CoIrNi2Si8 (C2/m) | LDA | mean interatomic distance between cobalt and its 8 nearest neighbouring atoms 2.285 Å | mean interatomic distance between iridium and its 8 nearest neighbouring atoms 2.423 Å
Fe3Co2Ir2In (Pmmm) | GGA-PBEsol | mean interatomic distance between cobalt and its 8 nearest neighbouring atoms 2.573 Å
RuCoIrNiSi8 (P2/m) | GGA-PBE | mean interatomic distance between cobalt and its 8 nearest neighbouring atoms 2.328 Å | mean interatomic distance between iridium and its 8 nearest neighbouring atoms 2.477 Å
RuCoPdNiSi8 (Cm) | GGA-PBEsol | mean interatomic distance between cobalt and its 8 nearest neighbouring atoms 2.325 Å | mean interatomic distance between palladium and its 8 nearest neighbouring atoms 2.459 Å